Calculated properties

| crystal | space group | system | theory | remark | result |
|---|---|---|---|---|---|
| reduced-density amorphous SiO<sub>2</sub> | - | one CO2 molecule, at one cell's lowest site, centred 2.85 Å from the nearest atom of the undisturbed glass, closest contact C to O 2.86 Å | r2SCAN on r2SCAN+rVV10 geometries | not checked against measurements; the glass is a bond-switching model | ΔE<sub>sol</sub> (free gas → dissolved state, negative if exothermic) -0.23 eV |
| AlN with an amorphous structure | - | one Ar atom, at one cell's lowest site, centred 1.99 Å from the nearest atom of the undisturbed glass, closest contact Ar to N 2.60 Å | r2SCAN+rVV10 | not checked against measurements; a learned potential made the glass; bonds of the glass change | ΔE<sub>sol</sub> (free gas → dissolved state, negative if exothermic) 2.20 eV; zero-point energy correction to the solution energy 0.04 eV |
| TaC | Fm-3m | Cl trapped at a vacancy of Ta, Cl next to 5 Ta and 9 C, host C displaced off the lattice sites, including the vacancy's formation, Cl taken from Cl2 gas, removed Ta referred to the pure element | r²SCAN | not checked against measurements | dissolution energy neglecting zero-point vibrations 7.06 eV; solution energy E<sub>sol</sub> including zero-point energy 7.10 eV |
| Al3Sc | Pm-3m | W on Sc's site | RPBE on r2SCAN geometries | not checked against measurements | E<sub>sol</sub>(W), μ_W = E<sub>bulk</sub>(W), μ_Sc = E<sub>bulk</sub>(Sc) 2.19 eV |
| an extra Ga atom in organosilicate glass (SiCOH) with CH2 as a quarter of its bridges | - | charge 0, mean over cells' lowest sites | r²SCAN | not checked against measurements; the glass is a bond-switching model | E<sub>sol</sub> (ref. bulk Ga) 2.48 eV; insertion energy relative to an isolated Ga atom -0.36 eV |
| TiN | Fm-3m, cubic | interstitial Pd atom | PBEsol on r2SCAN geometries | not checked against measurements | dissolution energy of Pd, referenced to bulk Pd 10.26 eV |
| an extra Ru atom in amorphous LaAlO3 | - | charge +1, Fermi level at mid-gap, mean over cells' lowest sites | r²SCAN | not checked against measurements; a learned potential made the glass | E<sub>sol</sub> (ref. bulk Ru) 2.80 eV; insertion energy relative to an isolated Ru atom -3.48 eV |
| TiSi<sub>2</sub> | Fddd, orthorhombic | S bound to the Si vacancy, S next to 5 Ti and 7 Si, including the vacancy's formation, S taken from H2S with release of H2, removed Si referred to the pure element | r²SCAN | not checked against measurements | dissolution energy neglecting zero-point vibrations -0.02 eV; solution energy E<sub>sol</sub> including zero-point energy -0.11 eV |
| one extra Zn atom in carbon-doped silicon oxide (SiCOH) with a 1:3 methyl-to-Si ratio | - | charge 0, mean over cells' lowest sites | HSE06 on r2SCAN geometries | not checked against measurements; the glass is a bond-switching model | insertion energy relative to an isolated Zn atom 0.06 eV |
| interstitial Ca in amorphous SiO<sub>2</sub> | - | charge +2, Fermi level at mid-gap, mean over cells' lowest sites | r2SCAN+rVV10 on r2SCAN geometries | not checked against measurements; a learned potential made the glass | E<sub>sol</sub> (ref. bulk Ca) -2.20 eV; insertion energy relative to an isolated Ca atom -4.43 eV |
| low-k organosilicate glass (SiCOH) with a 2:3 CH3:Si ratio (Si<sub>27</sub>C<sub>18</sub>O<sub>45</sub>H<sub>54</sub> supercell) | - | one Xe atom, at one cell's lowest site, centred 2.63 Å from the nearest atom of the undisturbed glass, closest contact Xe to H 2.97 Å | r2SCAN on r2SCAN+rVV10 geometries | not checked against measurements; the glass is a bond-switching model | ΔE<sub>sol</sub> (free gas → dissolved state, negative if exothermic) 0.25 eV |
| amorphous silicon oxycarbide with 9% C and no H (modelled as Si42C10O64) | - | one HF molecule, at one cell's lowest site, centred 2.51 Å from the nearest atom of the undisturbed glass, closest contact H to O 1.59 Å | r2SCAN on r2SCAN+rVV10 geometries | not checked against measurements; the glass is a bond-switching model; for the intact gas, which may also react with the glass | ΔE<sub>sol</sub> (free gas → dissolved state, negative if exothermic) -0.47 eV |